Calculated properties

Task: estimate the SevenNet-l3i5 (machine-learned potential) result for a neutral oxygen vacancy (next to 1 Ga and 3 In) in indium gallium zinc oxide in R3m, rhombohedral (28-atom simulation cell, with respect to the elemental phases).
Answer: defect formation energy 4.46 eV

Q: What does MACE-MPA-0 (machine-learned potential) give for a neutral chlorine vacancy in BaCClHf in R3m, rhombohedral (28-atom simulation cell, with respect to the elemental phases)?
A: The defect formation energy is 3.91 eV.

Task: estimate the DFT (PBEsol) result for a neutral native oxygen interstitial in ordered Sn₀.₅Si₀.₅O₂ in C222₁, orthorhombic (24-atom simulation cell, with respect to the elemental phases).
Answer: defect formation energy 1.49 eV

Task: estimate the r2SCAN meta-GGA result for a neutral selenium-on-tellurium antisite defect (site 2 of 3) in a sheet of ordered Sb₂Se₀.₅Te₂.₅ (20-atom simulation cell, with respect to the elemental phases) (remark: doubtful: it includes the strain energy of another functional's geometry).
Answer: defect formation energy -0.15 eV

Q: What does SevenNet-0 (machine-learned potential) give for a neutral oxygen vacancy (site 6 of 6) in ordered Mg₀.₅Zn₀.₅O in P3m1, trigonal (36-atom simulation cell, with respect to the elemental phases)?
A: The defect formation energy is 4.87 eV.

Q: What does DFT (PBEsol) give for neutral oxygen in an interstitial position in beta-trisilicon tetranitride in P6₃/m, hexagonal (28-site supercell, μ_Si at the Si-rich limit) (remark: doubtful: it includes the strain energy of another functional's geometry)?
A: The defect formation energy is 1.43 eV.

Task: estimate the PET-OMat-S (machine-learned potential) result for a neutral tellurium-on-molybdenum antisite defect in MoTaTe₄ in P6̄m2, hexagonal (24-atom simulation cell, with respect to the elemental phases) (remark: doubtful: it includes the strain energy of another functional's geometry).
Answer: defect formation energy 3.38 eV

Q: What does r2SCAN meta-GGA give for a neutral O vacancy (site 4 of 4) in Mg5ZnO6 in Cmmm (24-atom cell, from the pure elements)?
A: The defect formation energy is 6.20 eV.

Q: What does MACE-MPA-0 (machine-learned potential) give for a neutral titanium vacancy (site 2 of 2) in ordered Hf₀.₂₅Ti₀.₇₅O₂ in Cmmm, orthorhombic (24-atom simulation cell, with respect to the elemental phases)?
A: The defect formation energy is 14.29 eV.

Task: estimate the MACE-MPA-0 (machine-learned potential) result for a neutral S vacancy in TaSnS2 in P63/mmc (32-atom cell, from the pure elements).
Answer: defect formation energy 3.30 eV

Q: What does DFT-LDA give for a neutral selenium vacancy in ordered ZnS₀.₅Se₀.₅ in R3m, rhombohedral (28-atom simulation cell, with respect to the elemental phases) (remark: doubtful: it includes the strain energy of another functional's geometry)?
A: The defect formation energy is 3.32 eV.

Task: estimate the MACE-MPA-0 (machine-learned potential) result for a neutral As-on-P antisite in Al4PAsSb2 in R3m (32-atom cell, from the pure elements).
Answer: defect formation energy 0.11 eV

Q: What does DFT (PBE) give for a neutral tungsten vacancy in MoS₂Te₂W in P6̄m2, hexagonal ((0001) biaxial strain ε = -1.6% (indexed on the ordered crystal's axes), 24 atoms per cell, elemental reference states) (remark: doubtful: it includes the strain energy of another functional's geometry)?
A: The defect formation energy is 1.92 eV.

Q: What does r2SCAN meta-GGA give for a neutral silicon vacancy in CrLiO₆Si₂ pyroxene in C2/c, monoclinic (40-atom simulation cell, with respect to the elemental phases) (remark: doubtful)?
A: The defect formation energy is 11.58 eV.

Q: What does r2SCAN meta-GGA give for a neutral oxygen vacancy (4-fold site) in NbO₄Zr in P4̄m2, tetragonal (24-atom simulation cell, with respect to the elemental phases)?
A: The defect formation energy is 4.81 eV.

Q: What does DFT (PBEsol) give for a neutral vacancy in hcp osmium (36-atom simulation cell, with respect to the elemental phases) (remark: doubtful)?
A: The defect formation energy is 3.40 eV.

Q: What does PET-MAD-S 1.6 (machine-learned potential) give for a neutral molybdenum vacancy in MoN₃W₂ in P6̄m2, hexagonal (24-atom simulation cell, with respect to the elemental phases)?
A: The defect formation energy is -1.77 eV.

Task: estimate the PET-OMat-S (machine-learned potential) result for a neutral H interstitial in Rb2MnTe2 in C2/c (30-atom cell, from the pure elements).
Answer: defect formation energy 0.74 eV

Q: What does DFT (PBEsol) give for a neutral chromium vacancy in Cr₂MoSi₆ in C222, orthorhombic (36-atom simulation cell, with respect to the elemental phases)?
A: The defect formation energy is 2.89 eV.

Q: What does DFT (PBE) give for neutral hydrogen in an interstitial position in AlGa₂P₃ in Imm2, orthorhombic (30-atom simulation cell, with respect to the elemental phases) (remark: doubtful: it includes the strain energy of another functional's geometry)?
A: The defect formation energy is 2.16 eV.

Q: What does DFT (PBEsol) give for a neutral niobium vacancy (next to 6 C) in C₂N₃Nb₅ in P6̄m2, hexagonal (40-atom simulation cell, with respect to the elemental phases)?
A: The defect formation energy is 4.90 eV.

Q: What does DFT (PBEsol) give for a neutral silicon vacancy in zinc silicon nitride in R3̄m, rhombohedral (28-atom simulation cell, with respect to the elemental phases)?
A: The defect formation energy is 7.57 eV.

Q: What does DFT (PBEsol) give for a neutral B vacancy in B2PAs in P-4m2 (32-atom cell, from the pure elements)?
A: The defect formation energy is 3.04 eV.

Q: What does DFT (PBEsol) give for a neutral gold vacancy in AuLiO in Cmme, orthorhombic (24-atom simulation cell, with respect to the elemental phases)?
A: The defect formation energy is 0.89 eV.